Cs3RbTeSSe4 (#8) was studied in HSE06, where its average bond length from Rb to its 7 closest atoms equals 3.740 Å and its average bond length from Cs to its 7 closest atoms equals 3.713 Å.